Task: estimate the r2SCAN result for Ta₂Nb (space group Fmmm).
Answer: bulk modulus 194 GPa

Task: estimate the r2SCAN result for BaZrF6 (space group Cmme).
Answer: bulk modulus 64 GPa

Q: What does r2SCAN give for Ti₂MoC₂ (space group C2/m)?
A: The bulk modulus is 196 GPa.

Q: What does r2SCAN give for Lu₃Ni₂Ga₄ (space group Pnma)?
A: The bulk modulus is 101 GPa.

Q: What does r2SCAN give for Ti₂CuGa (space group P4/mmm)?
A: The bulk modulus is 130 GPa.

Task: estimate the r2SCAN result for Ti9SnO20 (space group C2/m).
Answer: bulk modulus 202 GPa

Q: What does r²SCAN+rVV10 give for CaSn₂O₃ (space group Pnma)?
A: The bulk modulus is 32 GPa.

Task: estimate the r2SCAN result for Sr₄PtO₆ (space group R-3c).
Answer: bulk modulus 105 GPa

Task: estimate the r2SCAN result for Mg5AgGa2 (space group I4/mcm).
Answer: bulk modulus 53 GPa

Q: What does r²SCAN+rVV10 give for K₂GeTe₅ (space group I4/mcm)?
A: The bulk modulus is 21 GPa.

Task: estimate the r2SCAN result for Ca₂BeN₂ (space group I4/mmm).
Answer: bulk modulus 93 GPa

Q: What does r2SCAN give for WIr₄ (space group R-3m)?
A: The bulk modulus is 361 GPa.

Task: estimate the r2SCAN result for Y₁₅TiO₁₆(O₂)₈ (space group Cm).
Answer: bulk modulus 155 GPa

Task: estimate the r2SCAN result for La₂Ir₃Sn₅ (space group Ibam).
Answer: bulk modulus 115 GPa

Q: What does r²SCAN+rVV10 give for Hg₅SeS₄ (space group R3m)?
A: The bulk modulus is 60 GPa.

Task: estimate the r2SCAN result for CuMnTiS4 (space group Imma).
Answer: bulk modulus 88 GPa

Q: What does r2SCAN give for Y₁₁Al₂₀MoO₄₈ (space group F222)?
A: The bulk modulus is 188 GPa.

Task: estimate the r2SCAN result for BiGaTeO6 (space group P312).
Answer: bulk modulus 151 GPa

Q: What does r²SCAN+rVV10 give for post-perovskite NaIrO₃?
A: The bulk modulus is 118 GPa.

Task: estimate the r2SCAN result for Os₃Ge₇ (space group Im-3m).
Answer: bulk modulus 162 GPa

Q: What does r2SCAN give for CaPt5 (space group P6/mmm)?
A: The bulk modulus is 186 GPa.

Task: estimate the r2SCAN result for BaGa₂SiS₆ (space group P1).
Answer: bulk modulus 37 GPa

Q: What does PBEsol give for YGa (space group Cmcm)?
A: The bulk modulus is 73 GPa.

Task: estimate the r2SCAN result for Ra₁₂CaAu₇ (space group R-3).
Answer: bulk modulus 14 GPa

Task: estimate the r2SCAN result for BaW2O6(TeO3) (space group Pnma).
Answer: bulk modulus 73 GPa

Task: estimate the r2SCAN result for TaPt₆Zn (space group Fm-3m).
Answer: bulk modulus 263 GPa

Q: What does r²SCAN+rVV10 give for BiZnO₃ (space group R3)?
A: The bulk modulus is 137 GPa.

Task: estimate the LDA result for nickel disilicide (NiSi₂) (space group Fm-3m).
Answer: bulk modulus 168 GPa

Task: estimate the r²SCAN+rVV10 result for FeSb₂Se₄ (space group C2/m).
Answer: bulk modulus 31 GPa

Task: estimate the r2SCAN result for tricalcium uranate (Ca₃UO₆) (space group P2₁/c).
Answer: bulk modulus 113 GPa

Q: What does r²SCAN+rVV10 give for cubic zinc nitride?
A: The bulk modulus is 156 GPa.

Task: estimate the r2SCAN result for Hf₂Sb₃Te (space group Pnnm).
Answer: bulk modulus 81 GPa